Simulation summary

r2SCAN meta-GGA gives a Ni atom occupying a Zn lattice site (site 1 of 2) in monoclinic zinc diarsenide (1 out of 8) a lattice constant a of 9.322 Å, a lattice constant b of 7.708 Å, a lattice constant c of 7.784 Å, a mean distance from the doped site to its 4 nearest neighbours of 2.304 Å and a change in volume per atom of -1.988 %.
DFT (PBEsol) predicts that the (11-20) surface plane of Zr2TiNbN4 (No. 187) (7.6 Å thick film) has a density of states within about 0.2 eV of the Fermi level of 0.595 states/eV per atom.
HSE03 gives the (100) surface plane of Mg3Zn2 (No. 71) (8.8 Å thick film) (remark: doubtful) a density of states within about 0.2 eV of the Fermi level of 0.432 states/eV per atom.
r2SCAN meta-GGA gives a neutral Mn-on-Li antisite defect in LiMnPO5 (No. 2) (relative to the pure elements, supercell of 32 atoms) a defect formation energy of 0.61 eV.
HSE06 hybrid DFT predicts that Bi substituting for Hg in MgCdHg2Se4 (I-42m) (25% Bi) has a theoretical widest gap near the Fermi level of 0.953 eV and a theoretical gap between filled and empty levels of 0.000 eV.
HSE06 hybrid DFT gives a neutral Sn-on-In antisite in Ni3InSnSe2 (R-3m) (28-atom cell, from the pure elements) (remark: doubtful: it includes the strain energy of another functional's geometry) a defect formation energy of 0.38 eV.
r2SCAN meta-GGA predicts that a neutral Sr vacancy defect in Ba2Sr6Au (No. 225) (simulation box of 36 atoms) has a density of states within about 0.4 eV of the Fermi level of 1.142 states/eV per atom.
HSE06 hybrid DFT gives the (100) surface plane of MgPd5Zn2 (No. 139) (8.2 Å thick film) a density of states within about 0.2 eV of the Fermi level of 0.152 states/eV per atom.
r2SCAN meta-GGA gives BeZnS2 (Pmn21) a volume of 16.9 Å³ per atom.
r2SCAN meta-GGA predicts that the (010) surface plane of Pb3TeO4I2 (No. 38) (5.7 Å thick film) has an ionization potential of 6.55 eV.
DFT (PBEsol) gives neutral N at an interstitial site in Mg7Au (No. 225) (64-site supercell, μ_Au at the Au-rich limit) (remark: doubtful: the cell's symmetry or starting geometry may have kept it from a lower structure) a defect formation energy of -1.38 eV.
HSE06 hybrid DFT gives Ti substituting for Cr in CrGaSe3 (Cc) (1 in 6) (remark: doubtful: it includes the strain energy of another functional's geometry) a substitution energy of -1.18 eV.